compound & case & method & remark & result \\
\hline
breakdown of CH3NH2 already adsorbed on Al/Rh-terminated RhAl(110) into CH3* and NH2* & - & rev-vdW-DF2 & not checked against measurements & ΔE of reaction with adsorbates at infinite separation 0.05 eV \\
amorphous HfO2 film surface with an areal OH density of 6.7/nm² & reaction O-H* + MoO2Br2 → O-MoOBr2(OH)*, slab cell with a surface area of 1.19 nm² & optB88-vdW//r2SCAN+rVV10 & not checked against measurements; one patch of a glass that a learned potential made & energy of the adsorbed products relative to the separated reactants -1.45 eV \\
the reaction CH3CO* → CH3C* + O* on Ru(10-15) & - & RPBE//rev-vdW-DF2 & not checked against measurements & ΔE of reaction with adsorbates at infinite separation -0.79 eV \\
clean Cu(100) & reaction MoF6 → MoF5* + F*, slab cell with a surface area of 1.01 nm² & r2SCAN+rVV10 & not checked against measurements & energy of the adsorbed products relative to the separated reactants -1.59 eV \\
Mo(110) with its terrace covered by 0.9 F per nm² & etch step *MoO2F + *F → MoO2F2(g) (the Mo is an adatom, and takes F from the terrace), A = 1.12 nm² per surface cell & r2SCAN+rVV10 & not checked against measurements & energy change of reaction through to fully separated products 4.90 eV; ΔE_rxn (to adsorbed products) 0.58 eV; desorption energy (E_des) of the gas-phase product 4.32 eV; reaction energy to the adsorbed product in its most stable configuration found 0.35 eV; E_des (from the most stable adsorbed form found) 4.54 eV \\
dissociation of adsorbed TaI2 into TaI* and I* on Al-terminated Al3Ta(110) & - & RPBE//rev-vdW-DF2 & this method puts whole depositions too far uphill & ΔE of reaction with adsorbates at infinite separation 0.42 eV \\
dissociation of adsorbed NH2 into NH* and H* on Si-terminated Mo3Si(110) & - & rev-vdW-DF2 & not checked against measurements & ΔE of reaction with adsorbates at infinite separation 0.40 eV \\
amorphous SiO2 film surface with an areal OH density of 4.1/nm² & reaction O-H* + HfCpCl3 → O-Hf(C5H5)Cl2* + HCl (HfCpCl3 = trichloro(cyclopentadienyl)hafnium) at a full inhibitor layer of acetic acid (bound by AcOH + OH* → C2H3O2* + H2O; 3.4 per nm²), slab cell with a surface area of 1.45 nm² & ωB97M-V//r2SCAN+rVV10 & not checked against measurements; one patch of a glass that a learned potential made; the separated products may be too high; the slab has a lower form & reaction energy to the fully separated products, referenced to the separated reactants 0.08 eV \\
the reaction CH3CH* → CH2CH* + H* on Co/Si-terminated CoSi(100) & - & optB88-vdW//rev-vdW-DF2 & not checked against measurements & ΔE of reaction with adsorbates at infinite separation -0.12 eV \\
CHCO* dissociation to CHC* + O* on O/Rh(111) with an initial coverage of 6.0 O atoms/nm² & lateral cell area: 1.01 nm² & rev-vdW-DF2 & not checked against measurements & ΔE of reaction with adsorbates at infinite separation 1.04 eV \\
step with initial state cyclo[CCCH2CHCCCHCH2]* and final state CCHCH2CCCH2CHC* on Ir (211) & - & r2SCAN+rVV10//rev-vdW-DF2 & not checked against measurements & ΔE of reaction with adsorbates at infinite separation -0.33 eV \\
hydrogen-terminated Si(001)-2×1 surface, in-plane strain −1.5% (positive = tensile) & reaction H* + H* → H2(g) (recombinative desorption; both atoms leave one Si atom) with both atoms from the first of two neighbouring top atoms that aren't dimerised (SiH-H and SiH-H), lateral cell area of 2.29 nm² & ωB97M-V//r2SCAN+rVV10 with a CCSD(T) cluster correction & not checked against measurements & net reaction energy to the desorbed, separated products 1.86 eV; reaction energy with products still adsorbed 1.80 eV; E_des of the gaseous product 0.06 eV \\
reaction C2H4* → 2 CH2* on Sc/Si-terminated ScSi(010) (axes c < a < b) & - & RPBE//rev-vdW-DF2 & not checked against measurements; the program warned about an electronic state & ΔE of reaction with adsorbates at infinite separation 1.01 eV \\
vitreous Y2O3 & reaction Y-O + H2O → Y-OH + H-O of one molecule with one Y-O bond, mean of representative bonds, n = 3 & r2SCAN+rVV10 & this method missed its lab check on reaction energies; a learned potential made the glass; the search is unsure in glasses with a metal; many such bonds gave no path; at some sites the attacked bond doesn't fully break & ΔE_rxn (vs. free molecule + empty glass, negative = favourable) -0.85 eV \\
surface step cyclo[CH(SiH)CHCHCHCH]* → (Cp)* + SiH* on the Si-terminated C54-TiSi2(111) surface & - & optB88-vdW//rev-vdW-DF2 & not checked against measurements; the surface itself rearranges & ΔE of reaction with adsorbates at infinite separation -0.12 eV \\
the reaction Al(N(CH3)2)2Cl* → Al(N(CH3)2)Cl* + N(CH3)2* on Al/Ni-terminated NiAl(110) & - & rev-vdW-DF2 & this method puts whole depositions too far uphill & ΔE of reaction with adsorbates at infinite separation 0.58 eV \\
the reaction CH3CH* → CH3* + CH* on Ru/Si-terminated CsCl-type RuSi(110) & - & RPBE//rev-vdW-DF2 & not checked against measurements & ΔE of reaction with adsorbates at infinite separation 0.39 eV \\
a-MoO3 with 4.1 OH/nm² (Mo native oxide model) & reaction O-H* + SiMe3(NMe2) → O-SiMe3* + HNMe2 (SiMe3(NMe2) = (dimethylamino)trimethylsilane), slab cell with a surface area of 1.46 nm² & HSE06-D3(BJ)//r2SCAN+rVV10 & not checked against measurements; one patch of a glass that a learned potential made & reaction energy to the fully separated products, referenced to the separated reactants -1.01 eV \\
the reaction SiH3SiH2SiH2* → SiH3SiH2* + SiH2* on Si-terminated ZrSi2(021) (axes c < a < b) & - & RPBE//rev-vdW-DF2 & not checked against measurements & ΔE of reaction with adsorbates at infinite separation -0.47 eV \\
amorphous Ta2O5 film surface with an areal OH density of 4.7/nm² & reaction O-H* + SiMe3(NMe2) → O-SiMe3* + HNMe2 (SiMe3(NMe2) = (dimethylamino)trimethylsilane), slab cell with a surface area of 1.27 nm² & HSE06-D3(BJ)//r2SCAN+rVV10 & not checked against measurements; one patch of a glass that a learned potential made; the slab has a lower form & energy of the adsorbed products relative to the separated reactants -1.74 eV; reaction energy to the fully separated products, referenced to the separated reactants -1.22 eV; product desorption energy 0.51 eV \\
the reaction Ta(NH2)* → Ta* + NH2* on N-terminated ε-TaN(10-11) & - & RPBE//rev-vdW-DF2 & this method puts whole depositions too far uphill & ΔE of reaction with adsorbates at infinite separation 0.25 eV \\
hydroxylated m-ZrO2(-111) with 4.5 bridging OH/nm² & reaction [C2H3O2]* + MoO2Cl2 → Cl* + [C2H3O2]MoO2Cl* at a full inhibitor layer of acetic acid (bound by AcOH + OH* → C2H3O2* + H2O; 4.5 per nm²), less one molecule per cell,, slab cell with a surface area of 1.33 nm² & ωB97M-V//r2SCAN+rVV10 & not checked against measurements; in the adsorbed product the ligand only bridges to the surface & energy of the adsorbed products relative to the separated reactants -0.75 eV \\
amorphous WO3, OH coverage 4.1 nm⁻² (native WOx model) & reaction Mo(NtBu)2(NMe2)2 → Mo(NtBu)2(NMe2)* + NMe2* (Mo(NtBu)2(NMe2)2 = bis(tert-butylimido)bis(dimethylamido)molybdenum), slab cell with a surface area of 1.46 nm² & HSE06-D3(BJ)//r2SCAN+rVV10 & not checked against measurements; one patch of a glass that a learned potential made & energy of the adsorbed products relative to the separated reactants -1.48 eV \\
breakdown of CH2C(CH2)N already adsorbed on Ni/Si-terminated NiSi(111) into CH2CN* and CH2* & - & optB88-vdW//rev-vdW-DF2 & not checked against measurements; the surface itself rearranges & ΔE of reaction with adsorbates at infinite separation 0.32 eV \\
a-Si3N4 slab terminated by NH2 (4.3 nm⁻²) and NH (4.3 nm⁻²) & reaction iPrOH → OiPr* + H* (by O-H scission, opening one of the surface's Si-N bonds; iPrOH = isopropanol), slab cell with a surface area of 1.16 nm² & rev-vdW-DF2//r2SCAN+rVV10 & not checked against measurements; its edge-sharing tetrahedra may be unusually reactive; one patch of a glass that a learned potential made; the slab has a lower form & energy of the adsorbed products relative to the separated reactants -1.02 eV \\
AlH2I(a) → AlHI(a) + H(a) on the Al-terminated (001) face of θ-CuAl2 & - & RPBE//rev-vdW-DF2 & this method puts whole depositions too far uphill & ΔE of reaction with adsorbates at infinite separation 0.13 eV \\
conversion of IrCl(CO)3* + H* into Ir(CO)3* + HCl* on the Si-terminated IrSi(011) slab (bulk cell with b < a < c) & - & rev-vdW-DF2 & this method puts whole depositions too far uphill & ΔE of reaction with adsorbates at infinite separation 0.50 eV \\
4H-SiC(0001) with single-bilayer steps and hydrogen passivation everywhere but the reaction site & reaction SiCl2(g) → SiCl2* (addition to dangling bonds; the Si atom bridges the two sites) at an atom of a step's edge and the lower terrace's nearest (bare C and bare Si), lateral cell area of 2.62 nm² & HSE06-D3(BJ)//r2SCAN+rVV10 & not checked against measurements & E_rxn (product vs. separated reactants) -4.40 eV \\
Mo(NH)F* → Mo(HF)N* on the Mo/N-terminated β-Mo2N(001) surface & - & optB88-vdW//rev-vdW-DF2 & this method puts whole depositions too far uphill & ΔE of reaction with adsorbates at infinite separation 2.08 eV \\
O-terminated TiN(111) with 1 ML O on the sites of the next N layer and H on 1/3 of the O atoms & reaction O-H* + Mo(MeCp)(CO)2(NO) → O-Mo(CO)2(NO)* + MeCpH (Mo(MeCp)(CO)2(NO) = dicarbonyl(methylcyclopentadienyl)(nitrosyl)molybdenum), slab cell with a surface area of 0.93 nm² & r2SCAN+rVV10 & not checked against measurements; the gaseous product is hardly bound there & energy of the adsorbed products relative to the separated reactants -0.13 eV \\
elementary step CH4* + * → CH3* + H* on Pt(111) & - & RPBE//rev-vdW-DF2 & not checked against measurements & ΔE of reaction with adsorbates at infinite separation 0.21 eV \\
dissociation of adsorbed AlHBr2 into AlBr2* and H* on Al-terminated Al3Ti(110) & - & rev-vdW-DF2 & this method puts whole depositions too far uphill & ΔE of reaction with adsorbates at infinite separation 0.01 eV \\